DFT results

Task: estimate the DFT (LDA) result for 1T-HfSe2 (P-3m1) (+1.2% shear strain between [1-100] and [11-20]).
Answer: E_strained − E_unstrained 0.530 meV/atom and shearing stress 0.596 GPa

Q: What does DFT-HSE06 give for CdPb6STe6 (R3m)?
A: The cell length a is 4.509 Å, the cell length c is 77.13 Å, the calculated density is 7.899 g/cm³, the ⟨d_NN⟩ is 3.157 Å, the shortest bond length from Pb to its first coordination sphere is 3.033 Å and the maximum distance from Pb to its first-shell neighbors is 3.254 Å.

Task: estimate the DFT-PBEsol result for LaPSeSr (R3m).
Answer: volume 28.4 Å3/atom

Q: What does DFT-PBEsol give for O8PSc2V (I-4m2)?
A: The polycrystalline P-wave velocity is 8.165 km/s, the transverse wave speed c_T in a polycrystalline solid is 4.208 km/s and the θ_D from the mean sound velocity is 629.4 K.